| Compound | Symmetry | Functional | Mean atomic volume [Å3/atom] |
|---|---|---|---|
| ZnAu$_{3}$Hf$_{2}$ | P4mm | PBEsol | 17.7 |